the gas-phase dissociative electron attachment e⁻ + GaCl2(iPr-amd) → GaCl(iPr-amd)⁻ + Cl (iPr-amd: N,N'-diisopropylacetamidinato) was studied in B2GP-PLYP-D3(BJ)//ωB97X-D3(BJ) (remark: not checked against measurements), where its thermochemical threshold Eth(0 K) equals 2.82 eV. the reaction AlH3(N(CH3)3)* → AlH3* + N(CH3)3* on Al-terminated RuAl(100) precovered with 2.5 (EtCp) per nm² (1.61 nm² cell) was studied in harmonic transition-state theory on optB88-vdW//rev-vdW-DF2 (remark: the same calculation in rev-vdW-DF2 missed its lab check on clean surfaces' barriers; the layer rearranges into a higher form than its reference, and a lower one may exist; the barrier may be too high, as the path starts above the reactants' lowest state; the search may have missed a lower arrangement of the layer; only an estimate, as no saddle converged; may be too fast, as any rise to the separated fragments isn't counted), where its lg(k_fwd/s⁻¹) at 200 °C equals 7.7, its lg(k_fwd/s⁻¹) at 300 °C equals 8.7 and its lg(k_fwd/s⁻¹) at 400 °C equals 9.5.